{"compound": "tetragonal RhIrFe4Si2", "space_group": "P-4m2, no. 115", "method": "r²SCAN", "density of states within about 0.2 eV of the Fermi level [states/eV per atom]": 0.379, "spin polarisation near the Fermi level [%]": 14.88, "largest spin moment on one atom [μB]": 3.034}
{"compound": "trigonal Nb3WC2N2", "space_group": "P3m1, no. 156", "method": "vdW-DF3-opt2", "density of states within about 0.2 eV of the Fermi level [states/eV per atom]": 0.279}